Calculated properties

Calculations on monoclinic ordered Hf0.5Zr0.5S2 (space group P2/m) (-2% biaxial strain parallel to (100)) with DFT (PBE) (remark: doubtful) yield a CBM effective mass of 0.45 m₀.